crystal, space group, case, theory, remark, result
tetragonal ordered In₀.₅Al₀.₅P, "P-4m2, #115", "Ta incorporated on the Al sublattice (Ta_Al), each chemical potential set to the energy per atom of the pure element", r²SCAN with HSE06 band edges, not checked against measurements, formation energy with Fermi level in mid gap 2.27 eV; most stable charge with Fermi level in mid gap 1 e
cubic ordered AlSb₀.₁₂₅As₀.₈₇₅, "F-43m, #216", "I incorporated on the Sb sublattice (I_Sb), ordered compound, μi set to the pure elements", r²SCAN with HSE06 band edges, not checked against measurements, formation energy with Fermi level in mid gap 0.90 eV; most stable charge with Fermi level in mid gap 2 e
monoclinic ordered In₀.₁₂₅Al₀.₈₇₅N, "Cm, #8", "Sc incorporated on the In sublattice (Sc_In), ordered compound, μi set to the pure elements", r²SCAN with HSE06 band edges, not checked against measurements, formation energy with Fermi level in mid gap -3.52 eV; most stable charge with Fermi level in mid gap 0.00 e
InAl3As4, P-43m, "Fe on In's site, an ordered alloy, with the pure elements as reservoirs", rev-vdW-DF2 with HSE06 band edges, not checked against measurements, formation energy with Fermi level in mid gap 1.56 eV; most stable charge with Fermi level in mid gap 0.00 e
galena (lead monosulfide), "Fm-3m, #225", "Zr incorporated on the Pb sublattice (Zr_Pb), each chemical potential set to the energy per atom of the pure element", rev-vdW-DF2 with HSE06 band edges, not checked against measurements, formation energy with Fermi level in mid gap -2.75 eV; most stable charge with Fermi level in mid gap 2 e
cubic scandium sesquioxide, -, "Pd incorporated on the Sc sublattice (Pd_Sc), Wyckoff 8a site with 6 O neighbours, mean distance 2.12 Å, chemical potentials set to the elemental phases", r²SCAN with HSE06 band edges, not checked against measurements, formation energy with Fermi level in mid gap 9.00 eV; most stable charge with Fermi level in mid gap -1 e
HfSiO4, I41/amd, "interstitial Mn, in the growth that favours it most, with chemical potentials relative to the elements of -0.03 eV for Mn", r²SCAN with HSE06 band edges, a lower state may be missing; not checked against measurements, formation energy with Fermi level in mid gap 3.10 eV
triclinic ordered GeSe₀.₇₅S₀.₂₅, "P-1, #2", "interstitial Ag atom (Agᵢ), ordered compound, μi set to the pure elements", r²SCAN+rVV10 with HSE06 band edges, a lower state may be missing; not checked against measurements, formation energy with Fermi level in mid gap 1.22 eV; most stable charge with Fermi level in mid gap 1 e